First-principles data

Crystal & System & Functional & Remark & Result \\
\hline
the aqueous cleavage of the Si-O bond of Si(OSiH3)2(OH)-OSiH3 (a cluster model of SiO2) by NH2OH (by its O) & 3 further explicit waters, etchant at 1 mol/L, an alternative to the lowest path found, associative path & PBE0-D3(BJ)/SMD//B3LYP-D4 & this method missed its lab check & ΔG‡(25 °C, largest rise from reactants or any earlier minimum) 87.4 kJ/mol \\
Si nitride Si-N bond cleavage by HF + H3O⁺ (Si(NH2)3-NH2 cluster, water as solvent) & 1 M pre-complexed etchant, +3 explicit H2O, associative route & ωB97M-V/C-PCM//B3LYP-D4 & this method missed its lab check; ωB97M-V's Si-N barriers are far below those from measured etch rates & ΔG‡(25 °C, largest rise from reactants or any earlier minimum) 34.9 kJ/mol; common logarithm of the transition-state theory (TST) rate per bond per second with 1 molar pre-associated etchant at 25 °C 6.7 \\
the aqueous oxidation of the Si-H bond of Si(AsH2)(SiH3)(OH)-H (a cluster model of silicon with arsenic) by peracetic acid & 3 further explicit waters, etchant at 1 mol/L, an alternative to the lowest path found, multistep oxidation & ωB97M-V/C-PCM//B3LYP-D4 & this method missed its lab check & ΔG‡(25 °C, largest rise from reactants or any earlier minimum) 123.1 kJ/mol \\
splitting of the Ge-Ge bond by HCl under aqueous conditions in the GeH2(GeH3)-GeH3 cluster representing germanium & 3 extra explicit H2O, [preassociated etchant] = 1 M, direct route, no adduct & PBE0-D3(BJ)/SMD//B3LYP-D4 & this method missed its lab check; ωB97M-V's barriers for Ge and SiGe are far above those from measured etch rates & ΔG‡(25 °C, largest rise from reactants or any earlier minimum) 143.9 kJ/mol; common logarithm of the transition-state theory (TST) rate per bond per second with 1 molar pre-associated etchant at 25 °C -12.4 \\
aqueous reaction between the OH⁻ anion and SiHF2-H that breaks the Si–H bond & extra explicit waters: 3, etchant: 1 M, mechanism: associative & r2SCAN-D4/SMD//B3LYP-D4 & this method missed its lab check; another path, with a much lower barrier, may be taken instead & ΔG‡(25 °C, largest rise from reactants or any earlier minimum) 63.2 kJ/mol; decadic logarithm of the Eyring–Polanyi rate per bond in s⁻¹ at 25 °C with etchant at 1 mol dm⁻³ 1.7 \\
the aqueous cleavage of the Sn-O bond of Sn(CH3)(OH)2-OSn(OH)2CH3 (a cluster model of a tin-oxo resist) by HF2⁻ & 3 further explicit waters, etchant at 1 mol/L, an alternative to the lowest path found, a path on which the metal first binds the new group & LC-ωPBE-D3(BJ)/SMD//B3LYP-D4 & this method missed its lab check; the metal has fewer neighbors than in many solids, so may react far more easily than its film; the metal may hold too few waters; ωB97M-V's barriers on metals are below measured ones; forms with a further bridge, which can be much lower, were left out & ΔG‡(25 °C, largest rise from reactants or any earlier minimum) 36.4 kJ/mol \\
the aqueous cleavage of the Si-N bond of SiH-NH at a corner of the cage Si4(NH)6, whose other corners bear H (a cluster model of silicon nitride) by HF2⁻ & 3 further explicit waters, etchant at 1 mol/L, associative path & ωB97M-V/C-PCM//B3LYP-D4 & this method missed its lab check; ωB97M-V's Si-N barriers are far below those from measured etch rates & ΔG‡(25 °C, largest rise from reactants or any earlier minimum) 52.5 kJ/mol; decadic logarithm of the Eyring–Polanyi rate per bond in s⁻¹ at 25 °C with etchant at 1 mol dm⁻³ 3.6 \\
aqueous SiH2(OH)-Ge(GeH3)3 + OH⁻ reaction (Si–Ge cleavage, SiGe cluster model) & extra explicit waters: 3, etchant: 1 M, mechanism: associative & ωB97M-V/C-PCM//B3LYP-D4 & this method missed its lab check; ωB97M-V's barriers for Ge and SiGe are far above those from measured etch rates & ΔG‡(25 °C, largest rise from reactants or any earlier minimum) 51.5 kJ/mol; decadic logarithm of the Eyring–Polanyi rate per bond in s⁻¹ at 25 °C with etchant at 1 mol dm⁻³ 3.8 \\
Si–C bond hydrolysis of the low-k SiCOH model cluster Si(OSiH3)(OH)2-CH3 in liquid water & direct mechanism in pure water, no adduct, 3 extra explicit H2O, alternative to the lowest-energy path found & PBE0-D3(BJ)/SMD//B3LYP-D4 & this method missed its lab check & ΔG‡(25 °C, largest rise from reactants or any earlier minimum) 196.8 kJ/mol \\
breaking of the Al-O bond by aqueous F⁻ in aluminum silicate modeled as the cluster Al(OH)2(H2O)-OSi(OH)3 & 3 extra explicit H2O, [etchant] = 1 M, incoming ligand coordinates to the metal first & PBE0-D3(BJ)/SMD//B3LYP-D4 & this method missed its lab check; the metal has fewer neighbors than in many solids, so may react far more easily than its film; the metal may hold too few waters; ωB97M-V's barriers on metals are below measured ones; forms with a further bridge, which can be much lower, were left out & ΔG‡(25 °C, largest rise from reactants or any earlier minimum) 65.2 kJ/mol; decadic logarithm of the Eyring–Polanyi rate per bond in s⁻¹ at 25 °C with etchant at 1 mol dm⁻³ 1.4 \\
aqueous cleavage of the Hf-O bond of Hf(OH)3-OZr(OH)3 (a cluster model of doped or mixed HfO2) by F⁻ & 3 extra explicit H2O, [etchant] = 1 M, incoming ligand coordinates to the metal first & PBE0-D3(BJ)/SMD//B3LYP-D4 & this method missed its lab check; the metal has fewer neighbors than in many solids, so may react far more easily than its film; the metal may hold too few waters; ωB97M-V's barriers on metals are below measured ones; forms with a further bridge, which can be much lower, were left out & ΔG‡(25 °C, largest rise from reactants or any earlier minimum) 54.5 kJ/mol; decadic logarithm of the Eyring–Polanyi rate per bond in s⁻¹ at 25 °C with etchant at 1 mol dm⁻³ 3.2 \\
HF/HCl-induced Si–O scission in Si(OSiH3)(OH)2-OSiH3 (a cluster mimicking SiO2) in aqueous medium & 1 M pre-complexed etchant, +3 explicit H2O, associative route & r2SCAN-D4/SMD//B3LYP-D4 & this method missed its lab check & ΔG‡(25 °C, largest rise from reactants or any earlier minimum) 57.3 kJ/mol; common logarithm of the transition-state theory (TST) rate per bond per second with 1 molar pre-associated etchant at 25 °C 2.8 \\
aqueous-phase reaction of NH2O⁻ with Si(SiH3)(OH)2-SiH3 (Si cluster model) that breaks the Si-Si bond & extra explicit waters: 3, etchant: 1 M, mechanism: associative & r2SCAN-D4/SMD//B3LYP-D4 & this method missed its lab check & ΔG‡(25 °C, largest rise from reactants or any earlier minimum) 36.0 kJ/mol; decadic logarithm of the Eyring–Polanyi rate per bond in s⁻¹ at 25 °C with etchant at 1 mol dm⁻³ 6.5 \\
the aqueous cleavage of the Ge-Te bond of GeH2(OH)-TeGeH3 (a cluster model of GeTe) by H3PO4 & 3 further explicit waters, etchant at 1 mol/L, direct path with no adduct & r2SCAN-D4/SMD//B3LYP-D4 & this method missed its lab check; the vibrations don't confirm a saddle & ΔG‡(25 °C, largest rise from reactants or any earlier minimum) 68.9 kJ/mol; decadic logarithm of the Eyring–Polanyi rate per bond in s⁻¹ at 25 °C with etchant at 1 mol dm⁻³ 0.7 \\
reaction in which H2O2 in water oxidizes the germanium–silicon bond of the SiGe model cluster Ge(GeH3)2(OH)-SiH3 & multistep oxidation in 1 M etchant with 3 extra explicit solvent waters & r2SCAN-D4/SMD//B3LYP-D4 & this method missed its lab check; ωB97M-V's barriers for Ge and SiGe are far above those from measured etch rates & ΔG‡(25 °C, largest rise from reactants or any earlier minimum) 65.8 kJ/mol; decadic logarithm of the Eyring–Polanyi rate per bond in s⁻¹ at 25 °C with etchant at 1 mol dm⁻³ 1.3 \\
Ge-Si bond-breaking step in wet etching of SiGe (modeled by the Ge(SiH3)F2-SiH3 cluster) by liquid water & 3 additional explicit water molecules, pure water, associative pathway, not the lowest one found & ωB97M-V/SMD//B3LYP-D4 & this method missed its lab check; ωB97M-V's barriers for Ge and SiGe are far above those from measured etch rates & ΔG‡(25 °C, largest rise from reactants or any earlier minimum) 161.5 kJ/mol \\
rupture of the Si–N bond of Si(OH)3-NH2 (a model cluster for silicon nitride) by a water molecule with the aid of the F⁻ anion in aqueous solution & 3 extra explicit H2O, [etchant] = 1 M, associative alternative to the lowest pathway found & ωB97M-V/SMD//B3LYP-D4 & this method missed its lab check; ωB97M-V's Si-N barriers are far below those from measured etch rates & ΔG‡(25 °C, largest rise from reactants or any earlier minimum) 59.8 kJ/mol \\
the aqueous cleavage of the Si-H bond of Si(OSiH3)(SiH3)2-H (a cluster model of silicon's native oxide) by HF & 3 further explicit waters, etchant at 1 mol/L, associative path & ωB97M-V/SMD//B3LYP-D4 & this method missed its lab check & ΔG‡(25 °C, largest rise from reactants or any earlier minimum) 71.5 kJ/mol; decadic logarithm of the Eyring–Polanyi rate per bond in s⁻¹ at 25 °C with etchant at 1 mol dm⁻³ 0.3; log_10 of the second-order transition-state theory rate constant per bond in M⁻¹ s⁻¹ (25 °C, dilute limit) 0.3 \\
the aqueous cleavage of the Ge-H bond of Ge(GeH3)2F-H (a cluster model of germanium) by F⁻ & 3 further explicit waters, etchant at 1 mol/L, associative path & r2SCAN-D4/SMD//B3LYP-D4 & this method missed its lab check; ωB97M-V's barriers for Ge and SiGe are far above those from measured etch rates & ΔG‡(25 °C, largest rise from reactants or any earlier minimum) 135.0 kJ/mol; decadic logarithm of the Eyring–Polanyi rate per bond in s⁻¹ at 25 °C with etchant at 1 mol dm⁻³ -10.9 \\
the aqueous cleavage of the V-O bond of VO(OH)2-OVO(OH)2 (a cluster model of V2O5) by H3PO4 & 3 further explicit waters, etchant at 1 mol/L, an alternative to the lowest path found, a path on which the metal first binds the new group & LC-ωPBE-D3(BJ)/SMD//B3LYP-D4 & this method missed its lab check; the metal has fewer neighbors than in many solids, so may react far more easily than its film; the metal may hold too few waters; ωB97M-V's barriers on metals are below measured ones; forms with a further bridge, which can be much lower, were left out & ΔG‡(25 °C, largest rise from reactants or any earlier minimum) 46.9 kJ/mol \\
aqueous Ge(OH)3-SiH3 + HF reaction (Ge–Si cleavage, SiGe cluster model) & extra explicit waters: 3, etchant: 1 M, mechanism: associative & LC-ωPBE-D3(BJ)/SMD//B3LYP-D4 & this method missed its lab check; ωB97M-V's barriers for Ge and SiGe are far above those from measured etch rates & ΔG‡(25 °C, largest rise from reactants or any earlier minimum) 182.0 kJ/mol; decadic logarithm of the Eyring–Polanyi rate per bond in s⁻¹ at 25 °C with etchant at 1 mol dm⁻³ -19.1 \\
reaction Si(OH)3-OAl(OH)2(H2O) + H3PO4 (aqueous Si–O cleavage, Al silicate cluster model) & extra explicit waters: 3, etchant: 1 M, mechanism: associative & ωB97M-V/C-PCM//B3LYP-D4 & this method missed its lab check; the metal has fewer neighbors than in many solids, so may react far more easily than its film; the metal may hold too few waters; forms with a further bridge, which can be much lower, were left out & ΔG‡(25 °C, largest rise from reactants or any earlier minimum) 55.4 kJ/mol; decadic logarithm of the Eyring–Polanyi rate per bond in s⁻¹ at 25 °C with etchant at 1 mol dm⁻³ 3.1 \\
Ge–O bond breaking by H3PO4(aq) in the oxide of SiGe modeled as a Ge(OH)3-OSiH3 cluster & extra explicit waters: 3, etchant: 1 M, mechanism: associative & r2SCAN-D4/SMD//B3LYP-D4 & this method missed its lab check & ΔG‡(25 °C, largest rise from reactants or any earlier minimum) 29.5 kJ/mol; decadic logarithm of the Eyring–Polanyi rate per bond in s⁻¹ at 25 °C with etchant at 1 mol dm⁻³ 7.6 \\
H3PO4-induced Zr–O bond scission in Zr(OH)3-OSi(OH)3 (a cluster representing zirconium silicate) in water & 3 extra explicit H2O, [etchant] = 1 M, incoming ligand coordinates to the metal first & LC-ωPBE-D3(BJ)/SMD//B3LYP-D4 & this method missed its lab check; the metal has fewer neighbors than in many solids, so may react far more easily than its film; the metal may hold too few waters; ωB97M-V's barriers on metals are below measured ones; forms with a further bridge, which can be much lower, were left out & ΔG‡(25 °C, largest rise from reactants or any earlier minimum) 52.4 kJ/mol; decadic logarithm of the Eyring–Polanyi rate per bond in s⁻¹ at 25 °C with etchant at 1 mol dm⁻³ 3.6 \\
aqueous cleavage of the In-O bond of [In(OH)3-OSi(OH)3]⁻ (a cluster model of a silicate of In) by F⁻ & 3 extra explicit H2O, [etchant] = 1 M, incoming ligand coordinates to the metal first & LC-ωPBE-D3(BJ)/SMD//B3LYP-D4 & this method missed its lab check; continuum solvation is poor at so high a charge; the metal has fewer neighbors than in many solids, so may react far more easily than its film; the metal may hold too few waters; ωB97M-V's barriers on metals are below measured ones; forms with a further bridge, which can be much lower, were left out & ΔG‡(25 °C, largest rise from reactants or any earlier minimum) 48.7 kJ/mol; decadic logarithm of the Eyring–Polanyi rate per bond in s⁻¹ at 25 °C with etchant at 1 mol dm⁻³ 4.3 \\
Ge-H bond cleavage in Ge(SiH3)(OH)2-H (a cluster model of SiGe) by F⁻ in aqueous solution & extra explicit waters: 3, etchant: 1 M, mechanism: associative & ωB97M-V/SMD//B3LYP-D4 & this method missed its lab check; ωB97M-V's barriers for Ge and SiGe are far above those from measured etch rates & ΔG‡(25 °C, largest rise from reactants or any earlier minimum) 132.9 kJ/mol; decadic logarithm of the Eyring–Polanyi rate per bond in s⁻¹ at 25 °C with etchant at 1 mol dm⁻³ -10.5; log_10 of the second-order transition-state theory rate constant per bond in M⁻¹ s⁻¹ (25 °C, dilute limit) -10.5 \\
aqueous cleavage of the Si-O bond of Si(C3H7)(OH)2-OSiH3 (a cluster model of a low-k film or a silane's monolayer) by water (helped by H3PO4) & explicit solvation by 3 further H2O, 1 mol dm⁻³ etchant, direct mechanism involving no adduct, as an alternative to the lowest route found & LC-ωPBE-D3(BJ)/SMD//B3LYP-D4 & this method missed its lab check & ΔG‡(25 °C, largest rise from reactants or any earlier minimum) 98.7 kJ/mol \\
aqueous Si(CH3)(OH)2-NHSiH3 + OH⁻ reaction (Si–N cleavage, SiCN cluster model) & extra explicit waters: 3, etchant: 1 M, mechanism: associative & ωB97M-V/SMD//B3LYP-D4 & this method missed its lab check; ωB97M-V's Si-N barriers are far below those from measured etch rates & ΔG‡(25 °C, largest rise from reactants or any earlier minimum) 67.7 kJ/mol; decadic logarithm of the Eyring–Polanyi rate per bond in s⁻¹ at 25 °C with etchant at 1 mol dm⁻³ 0.9; log_10 of the second-order transition-state theory rate constant per bond in M⁻¹ s⁻¹ (25 °C, dilute limit) 0.9 \\
aqueous-phase Si–H bond breaking induced by HF2⁻ in the Si(SiH3)(SnH3)(OH)–H cluster representing SiGeSn & 3 additional explicit water molecules, 1 M etchant, direct pathway without adduct formation & r2SCAN-D4/SMD//B3LYP-D4 & this method missed its lab check; a lower path may exist & ΔG‡(25 °C, largest rise from reactants or any earlier minimum) 103.3 kJ/mol; decadic logarithm of the Eyring–Polanyi rate per bond in s⁻¹ at 25 °C with etchant at 1 mol dm⁻³ -5.3 \\
Si-N bond scission by aqueous H3PO4 in Si(NH2)3-N(SiH3)2 (a model cluster for Si3N4) & extra explicit waters: 3, etchant: 1 M, mechanism: associative & LC-ωPBE-D3(BJ)/SMD//B3LYP-D4 & this method missed its lab check; probably overstates the barrier, as another protonated group would leave first; ωB97M-V's Si-N barriers are far below those from measured etch rates & ΔG‡(25 °C, largest rise from reactants or any earlier minimum) 66.2 kJ/mol; decadic logarithm of the Eyring–Polanyi rate per bond in s⁻¹ at 25 °C with etchant at 1 mol dm⁻³ 1.2 \\
the aqueous cleavage of the Si-O bond of SiF3-OB(OH)3⁻ (a cluster model of borosilicate glass) by water (helped by H3PO4) & 3 further explicit waters, etchant at 1 mol/L, associative path & LC-ωPBE-D3(BJ)/SMD//B3LYP-D4 & this method missed its lab check & ΔG‡(25 °C, largest rise from reactants or any earlier minimum) 27.9 kJ/mol; decadic logarithm of the Eyring–Polanyi rate per bond in s⁻¹ at 25 °C with etchant at 1 mol dm⁻³ 7.9 \\
bond-cleaving attack of HF, accompanied by AcOH, on the Si–N bond of the Si3N4 cluster model Si(NHSiH3)2(OH)-NHSiH3 in water & 1 M pre-complexed etchant, +3 explicit H2O, associative route & ωB97M-V/SMD//B3LYP-D4 & this method missed its lab check; ωB97M-V's Si-N barriers are far below those from measured etch rates & ΔG‡(25 °C, largest rise from reactants or any earlier minimum) 32.2 kJ/mol; common logarithm of the transition-state theory (TST) rate per bond per second with 1 molar pre-associated etchant at 25 °C 7.1 \\